DFT results

Ni₃La₇ (space group P6₃mc) (+3% shear, axes [11-20] and [0001]) was studied in PBEsol, where its mean nearest-neighbour distance equals 2.806 Å, its minimum first-shell distance around La equals 2.764 Å and its longest La–neighbour distance in the first coordination sphere equals 3.088 Å.

HfSiO4 (space group P2) (-2.25% uniaxial strain along [010], other dimensions held) was studied in r2SCAN, where its mean nearest-neighbour distance equals 1.694 Å, its minimum first-shell distance around Si equals 1.606 Å and its longest Si–neighbour distance in the first coordination sphere equals 1.621 Å.

Within PBE+D3(BJ), W2V2S3Se5 (space group P3m1) (on the lattice of W2Mo2S3Se5) is found to have a mean nearest-neighbour distance of 2.442 Å and an avg. NN distance at the V site (6 neighbors) of 2.417 Å.

Within PBEsol, an atomically thin sheet of ordered PtS₀.₅Te₀.₅ (uniaxial ε = +1% along the shortest lattice translation) is found to have a mean nearest-neighbour distance of 2.451 Å, an out-of-plane distance between the outermost atoms of 3.858 Å, a minimum first-shell distance around Te of 2.578 Å, a longest Te–neighbour distance in the first coordination sphere of 2.579 Å and an in-plane strain perpendicular to the loading direction of -0.614 %.

An atomically thin sheet of TeMoO₆ (using the WMoO₆ cell parameters) was studied in PBE, where its mean nearest-neighbour distance equals 1.828 Å, its out-of-plane distance between the outermost atoms equals 6.629 Å and its avg. NN distance at the Te site (5 neighbors) equals 1.951 Å.

Within PBE, ordered W₀.₁₂₅Mo₀.₈₇₅ (space group P2/m) (+1.6% equibiaxial strain in (100), other strain components zero) is found to have a mean nearest-neighbour distance of 2.744 Å, a minimum first-shell distance around Mo of 2.744 Å and a longest Mo–neighbour distance in the first coordination sphere of 2.784 Å.

Within PBEsol, a sheet of PbSe (+2% biaxial strain in its plane) is found to have a mean nearest-neighbour distance of 2.769 Å, an out-of-plane distance between the outermost atoms of 2.821 Å, a minimum first-shell distance around Pb of 2.769 Å and a longest Pb–neighbour distance in the first coordination sphere of 3.118 Å.

An atomically thin sheet of PtHfS₂Se₂ was studied in PBEsol, where its mean nearest-neighbour distance equals 2.474 Å, its out-of-plane distance between the outermost atoms equals 3.282 Å, its a equals 3.627 Å, its unit-cell parameter b equals 5.937 Å and its avg. NN distance at the Hf site (6 neighbors) equals 2.607 Å.

Within rev-vdW-DF2, rhombohedral graphite (C) (+1.5% equibiaxial strain in (0001), other strain components zero) is found to have a mean nearest-neighbour distance of 1.445 Å, a minimum first-shell distance around C of 1.445 Å and a longest C–neighbour distance in the first coordination sphere of 1.445 Å.

Within PBEsol, Zr₂SrBaO₆ (space group Amm2) (+1% axial strain along [001] at fixed cross-section) is found to have a mean nearest-neighbour distance of 2.206 Å, a minimum first-shell distance around Sr of 2.653 Å and a longest Sr–neighbour distance in the first coordination sphere of 3.300 Å.

Sb₂NAs (space group P-4m2) (using the In₂NAs cell parameters) was studied in PBE, where its mean nearest-neighbour distance equals 2.326 Å and its avg. NN distance at the Sb site (2 neighbors) equals 2.191 Å.

Zr₂HfBa₃O₉ (space group Cmmm) (+1% equibiaxial strain in (001), other strain components zero) was studied in PBE, where its mean nearest-neighbour distance equals 2.295 Å, its minimum first-shell distance around O equals 2.112 Å and its longest O–neighbour distance in the first coordination sphere equals 2.144 Å.